DFT results

[scalar-relativistic r²SCAN] Lu–W pair (neutral atoms, isolated), lowest electronic state found, relative to the separate atoms (remark: not checked against measurements): interaction energy (0.4 Å apart) = 9988.7 eV, interaction energy (0.45 Å apart) = 6952.2 eV, interaction energy (0.5 Å apart) = 4899.6 eV, interaction energy (0.6 Å apart) = 2498.8 eV, interaction energy (0.7 Å apart) = 1333.3 eV, interaction energy (0.8 Å apart) = 750.1 eV
[LAK ΔSCF on r²SCAN geometries] monoclinic HfO2(010) between TiN(001) electrodes, O atom (bonded to 2 Hf at 1.96 to 2.00 Å and 1 Ti at 2.05 Å; 2.9 Å from the defect's centre; 2.0 Å into the monoclinic HfO2(010) from the electrode's outer plane) at O on N's site (in the electrode's outer plane) in a stack (remark: atoms' shifts narrowly missed their lab check; one small model of the interface; the stack has a lower, rebuilt form): core-level O 1s binding-energy shift (relative to the same atom without the defect) = 0.08 eV
[r2SCAN meta-GGA] Ag solute at the Σ17 (530)[001] symmetrical tilt GB in bcc Mo, one solute atom per 0.87 nm² (remark: only its sign was checked against measurements): Rice-Wang change in the work of separation per solute atom (negative if embrittling) (solute left where the cleavage finds it) = -0.64 eV, change in the work of separation per area (solute left where the cleavage finds it) = -0.12 J/m²
[r²SCAN+rVV10] GaEt3 adsorbed on bare Pt(111), coverage 0.94 per nm², intact (remark: this method missed its lab check; at best metastable, as a reacted form is lower in r2SCAN+rVV10): adsorption energy (negative if bound) = -1.52 eV
[LDA on r²SCAN+rVV10 geometries] unsupported (111) nanosheet comprising 5 cationic layers of m-HfO2 (P21/c), with 1 H2O taken up on each face per 49 Å² cell (remark: the same calculation in r2SCAN+rVV10 missed its lab check): surface energy (mean of both faces, relative to the crystal and free H2O at 0 K) = 0.94 J/m2, energy change from the bare film (per H2O taken up, negative if favorable) = -2.139 eV
[PBEsol + Landauer transport] O-decorated hcp Ru (10 -6 -4 1)/(8 -6 -2 -9) 70° asymmetric GB, lowest arrangement found, 7.94 solute atoms per nm² (remark: the same calculation in r2SCAN missed its lab check on pure metals' clean boundaries; the solute changed the boundary's structure): specific resistance added to the clean boundary's = 0.164 fΩ m², specific resistance = 0.926 fΩ m², mean electron reflection probability (incident from the (10 -6 -4 1) grain) = 56.6 %, mean electron reflection probability (incident from the (8 -6 -2 -9) grain) = 61.9 %, Landauer conductance per area = 0.6397 ×10¹⁵ S/m²
[DD-r²SCAN] GaN, molybdenum interstitial (Mo_i), net spin 3 μB at charge +3 and 2 μB at charge +2: transition level above valence band (+3/+2) = 1.83 eV, transition level below conduction band (+3/+2) = 1.86 eV
[r²SCAN-D4//ωB97X-D3(BJ)] the gas-phase dissociative ionization e⁻ + CuCl(NCMe) → Cu(NCMe)⁺ + Cl + 2 e⁻, NCMe: acetonitrile (remark: not checked against measurements): thermochemical threshold energy at 0 K = 11.04 eV
[r²SCAN-D4//PBE0-D3(BJ)] gas-phase reaction AlH2(NHMe) → AlH + MeNH2 (remark: not checked against measurements; the program warned about an electronic state): activation enthalpy at 298 K (one step) = 263.7 kJ/mol
[r2SCAN meta-GGA] non-crystalline In–Ga–Zn oxide with [In]:[Ga]:[Zn] = 1:3:2, Ga atom (bonded to 4 O; 3.81 Å from the defect) at an O vacancy (charge 0; the missing O was bonded to 1 In and 2 Ga; nearest metals Ga at 1.5 Å, Ga at 1.6 Å, In at 2.7 Å, Zn at 3.3 Å and In at 3.5 Å) (remark: not checked against measurements; a learned potential made the glass; with the core hole its sign may differ): initial-state Ga 1s binding-energy shift (relative to its element's mean in the defect-free film) = 0.23 eV, initial-state Ga 1s binding-energy shift (relative to the same atom without the defect) = -0.07 eV
[PBE0-D3(BJ)/SMD//B3LYP-D4 with no outer waters] aqueous conversion of [Co(NH3)4(H2O)2]²⁺ (octahedral, quartet) to [Co(NH3)4]²⁺ (tetrahedral, quartet), balanced by liquid water (remark: not checked against measurements): standard Gibbs energy change at 25 °C = -13.3 kJ/mol
[ωB97M-V without VV10//ωB97X-D3(BJ)] gaseous BiI, name: bismuth monoiodide (remark: not checked against measurements): mean static electronic polarizability = 12.6 Å³